Calculated properties

gaseous ZnMe(SMe), name: (methanethiolato)(methyl)zinc
functional: binary-encounter-Bethe (BEB) theory on Hartree-Fock orbitals with an ωB97M-V threshold
remark: not checked against measurements
peak total electron-impact ionisation cross-section: 12.6 Å²
energy of the electron-impact ionisation cross-section maximum: 70 eV

orthorhombic Cu3 Ga8 Lu3 (Immm, #71), relaxed using the r2SCAN functional, a the shortest axis and c the longest
functional: r2SCAN+SOC
average Fermi velocity: 5.31 ×10⁵ m/s

layered hexagonal GaN doped with 33.3 cat% Y, held flat, epitaxially strained to the (0001) plane of the wurtzite phase at +3% biaxial strain, single Ga32Y16N48 SQS
functional: r²SCAN
remark: not checked against measurements
unit-cell edge length a: 3.507 Å
unit-cell edge c: 4.919 Å

H adsorbed on clean AlN(10-10), coverage 13.0 nm⁻², reaction H(g) → H(surface), 0.93 nm² supercell
functional: rev-vdW-DF2//r2SCAN+rVV10
remark: not checked against measurements
average ΔE of reaction over the coverage range from zero to the present coverage: -3.21 eV